Computed values

| Compound | Space group | System | Method | Mean distance from C to 2 Si neighbours (for the defect's C) [Å] |
|---|---|---|---|---|
| alpha-quartz SiO2 | P3221 | O-site C next to a Cu interstitial, defect charge 0, C1 point symmetry | RPBE at r²SCAN's lattice | 1.764 |